Compound & Symmetry & Case & Functional & Remark & Result \\
\hline
tetragonal BaMg$_2$Si$_2$ & No. 139 & aluminum-on-magnesium substitution (Al$_{Mg}$), 1 of 10 replaced & r²SCAN & - & lattice constant a 4.630 Å; lattice constant c 10.98 Å; mean distance from the doped site to its 4 nearest neighbours 2.665 Å; change in volume per atom -1.308 % \\
tetragonal InBN$_2$(110) slab & No. 122 & 7.9 Å thin film & r²SCAN & - & ionization potential 5.10 eV \\
orthorhombic BaMg$_2$Ti$_2$O$_7$ & No. 35 & - & r²SCAN & doubtful & mean electron effective mass 1.28 electron masses \\
tetragonal Rb$_2$AgCuBr$_4$Cl$_2$ & No. 139 & neutral copper antisite on the silver site (Cu$_{Ag}$), 40-atom supercell & r²SCANh & - & calculated widest gap near the Fermi level 2.747 eV \\